DFT results

At the r2SCAN level, an O vacancy near the interface of HfO2/SiO2 on Si(110) (0.5 Å into the amorphous SiO2 from interface 1, the upper (110) face of Si against SiO2, total charge 0, reaction: Si-Si + H2O → Si-OH + H-Si) (remark: one path at one site in one model; not checked against measurements) shows an initial-state energy, EIS, with the lone neutral site and H2O in the gas phase as the energy zero of -0.17 eV and an energy of the final state with respect to the neutral site plus free H2O of -0.83 eV.